Compound; Symmetry; Theory; Remark; Hole mass (harmonic mean over directions) [m_e]
ZrHfSiGeO8; I-4m2; DFT (PBE); -; 2.689
SnSi4Ge5; Imm2; DFT-LDA; doubtful: the gap is so narrow that the bands may be inverted; 0.160